1. dissociation of adsorbed BH2 into adsorbed BH and H on Mo(321): optB88-vdW//rev-vdW-DF2 (remark: not checked against measurements) reaction energy (each species adsorbed separately) -0.13 eV
2. reaction Ru(chd)* → Ru* + chd* on Ru(0001) precovered with 1.9 C6H6 per nm², 1.59 nm² cell, chd: 1,3-cyclohexadiene: RPBE//rev-vdW-DF2 (remark: this method puts whole depositions too far uphill) reaction energy (each species adsorbed separately) 1.44 eV